Simulation summary

Compound; Symmetry; Theory; Result
monoclinic LaIrF₇; #14; r2SCAN meta-GGA; "stiffness matrix element C44 46.6 GPa; stiffness matrix element C55 34.2 GPa; stiffness matrix element C66 27.9 GPa; stiffness matrix element C15 16.5 GPa; stiffness matrix element C25 -13.5 GPa; stiffness matrix element C35 -0.8 GPa"
CsI4; P21/c; r2SCAN+rVV10; "stiffness matrix element C11 19.3 GPa; stiffness matrix element C12 11.0 GPa; stiffness matrix element C13 6.1 GPa; stiffness matrix element C22 22.2 GPa; stiffness matrix element C23 6.3 GPa; stiffness matrix element C33 17.5 GPa"